When AgAlTe2 in I-42d (+0.8% biaxial strain in the (110) plane) is calculated with AM05, the energy relative to the unstrained structure is 0.942 meV per atom and the half-trace of the in-plane stress tensor (compression negative) is 0.631 GPa.
We ran PBEsol on Ag2ZnPbS4 in I-4 (under biaxial strain of -1.5% in the (001) plane) and found that its energy relative to the unstrained structure is 1.702 meV per atom and its half-trace of the in-plane stress tensor (compression negative) is -0.791 GPa.
When Cs2KRbPt2C4 in Cm (-3% biaxial strain in (010), no Poisson relaxation) is calculated with PBEsol, the energy relative to the unstrained structure is 30.15 meV per atom and the half-trace of the in-plane stress tensor (compression negative) is -6.495 GPa.
When YGaAl3N5 in Imm2 (under biaxial strain of +1% in the (100) plane) is calculated with r2SCAN, the energy relative to the unstrained structure is 2.883 meV per atom and the half-trace of the in-plane stress tensor (compression negative) is 3.830 GPa.
We ran GFN1-xTB (tight binding) on W3MoS3Se5 in P3m1 (under biaxial strain of -2% in the (0001) plane) (remark: doubtful: it relaxed to a cell whose proportions differ from the given one's by over 8%) and found that its energy relative to the unstrained structure is 9.518 meV per atom and its half-trace of the in-plane stress tensor (compression negative) is -4.328 GPa.
When MgTiIrAl in F-43m (+0.8% biaxial strain in the (001) plane) is calculated with PBEsol, the energy relative to the unstrained structure is 0.960 meV per atom and the half-trace of the in-plane stress tensor (compression negative) is 1.352 GPa.
When rhombohedral barium titanate in R3m (under biaxial strain of -1.6% in the (11-20) plane) is calculated with TPSS, the energy relative to the unstrained structure is 8.098 meV per atom and the half-trace of the in-plane stress tensor (compression negative) is -6.050 GPa.
When α-PbO2-type tin dioxide (+5.4% [010]/[100] shear strain) is calculated with r2SCAN, the energy relative to the unstrained structure is 13.64 meV per atom and the tangential stress is 6.795 GPa.
When kesterite Cu2ZnSnSe4 in I-4 (-2% biaxial strain in the (001) plane) is calculated with PBEsol, the energy relative to the unstrained structure is 4.229 meV per atom and the half-trace of the in-plane stress tensor (compression negative) is -1.525 GPa.
We ran r2SCAN on Sr4ZnCdBi4 in Cm (under biaxial strain of +2.4% in the (001) plane) and found that its energy relative to the unstrained structure is 7.210 meV per atom and its half-trace of the in-plane stress tensor (compression negative) is 1.364 GPa.
We ran CHGNet 0.3.0 (machine-learned potential) on CoAsS in Pmn21 (+1.2% shear strain between [010] and [001]) and found that its energy relative to the unstrained structure is 0.257 meV per atom and its tangential stress is 0.441 GPa.
We ran SevenNet-l3i5 (machine-learned potential) on BeZn3Te4 in P-43m (+1.5% biaxial strain in (111), no Poisson relaxation) and found that its energy relative to the unstrained structure is 4.420 meV per atom and its half-trace of the in-plane stress tensor (compression negative) is 1.629 GPa.